Computed values

compound & symmetry & case & functional & remark & E$_{surf}$ [J/m²] & lab value \\
\hline
CoAlO$_{3}$ (0001) & R$\bar{3}$, rhombohedral & 4.3 Å film & DFT-PBEsol & - & 1.88 & - \\
MoSi2-type Au2Al & I4/mmm & (001) surface, 8.8 Å film & DFT-PBE & doubtful: it includes the strain energy of another functional's geometry & 1.01 & - \\
NiAs-type nickel(II) telluride (10$\bar{1}$0) & P6$_{3}$/mmc, hexagonal & 10.3 Å film & WC & - & 0.79 & - \\
monoclinic GaAlO$_{3}$ (100) & C2/m, monoclinic & 11.7 Å film & DFT-PBEsol & - & 0.77 & - \\
SrPd$_{2}$Ge$_{2}$ (100) & I4/mmm, tetragonal & 4.4 Å film & DFT-PBEsol & - & 1.00 & - \\
ScCo2Si2 & I4/mmm & (100) surface, 3.7 Å film & DFT-PBE & doubtful: it includes the strain energy of another functional's geometry & 2.18 & - \\
zircon-type hafnium orthosilicate (110) & - & 9.3 Å film & DFT-PBEsol & - & 1.36 & - \\
In$_{2}$PAs (11$\bar{2}$0) & R3m, rhombohedral & 6.4 Å film & DFT-PBE & - & 0.54 & - \\
Mn$_{3}$Ge (111) & Pm$\bar{3}$m, cubic & 10.4 Å film & DFT-PBE & doubtful: it includes the strain energy of another functional's geometry & 1.76 & - \\
Na2Au & I4/mcm & (100) surface, 7.4 Å film & r²SCAN+SOC & doubtful: it includes the strain energy of another functional's geometry & 0.42 & - \\
In2GaSb3 & P3m1 & (11-20) surface, 6.8 Å film & PET-OMat-S (machine-learned potential) & - & 0.37 & - \\
gamma-CuTi-type TiAg (110) & - & 4.1 Å film & DFT-PBEsol & - & 1.75 & - \\
GaAlN$_{2}$ (11$\bar{2}$0) & R$\bar{3}$m, rhombohedral & 7.3 Å film & rSCAN & doubtful: it includes the strain energy of another functional's geometry & 2.76 & - \\
LiZn (110) & Pm$\bar{3}$m, cubic & 10.7 Å film & revPBE & doubtful: it includes the strain energy of another functional's geometry & 0.58 & - \\
nickel (001) & Fm$\bar{3}$m, cubic & 15.6 Å film & PET-OMat-S (machine-learned potential) & - & 2.44 & Ni (Fm-3m): mean surface energy 2.385 J/m² (high temperature, printed temperature unit doubtful) \\
L12 ZnPt3 & Pm-3m & (111) surface, 4.5 Å film & DFT-PBE & - & 1.48 & - \\
CrPtTe$_{2}$ (11$\bar{2}$0) & P$\bar{3}$m1, trigonal & 4.2 Å film & PET-OMat-S (machine-learned potential) & - & 0.16 & - \\
Ta$_{5}$MoC$_{6}$ (100) & C2/m, monoclinic & 9.4 Å film & PET-OMat-S (machine-learned potential) & - & 2.73 & - \\
GaInSb$_{2}$ (11$\bar{2}$0) & P3m1, trigonal & 4.5 Å film & LAK & doubtful: it includes the strain energy of another functional's geometry & 0.34 & - \\
Ru2GeSi & P21 & (100) surface, 9.5 Å film & DFT-PBE & doubtful: it includes the strain energy of another functional's geometry & 1.71 & - \\
rock-salt titanium mononitride (110) & - & 9.0 Å film & DFT-PBEsol & doubtful: it includes the strain energy of another functional's geometry & 2.91 & - \\
K3SbS4 & I-43m & (001) surface, 7.7 Å film & PET-OMAD-S (machine-learned potential) & - & 0.23 & - \\
WSnTe$_{4}$ (110) & Imma, orthorhombic & 5.6 Å film & DFT-PBEsol & - & 0.23 & - \\
HfZrSi4 & Pmma & (100) surface, 5.5 Å film & vdW-DF-C09 & doubtful: it includes the strain energy of another functional's geometry & 2.04 & - \\